| Formula | Space group | Method | Lowest phonon frequency among zone-center optical and cell-doubling modes (dispersion-corrected r2SCAN) [cm-1] |
|---|---|---|---|
| As2In2Sr | P6_3/mmc, No. 194 | r2SCAN+rVV10 | 21 |
| Ag2GeHgS4 | Pc, No. 7 | r2SCAN+rVV10 | 16 |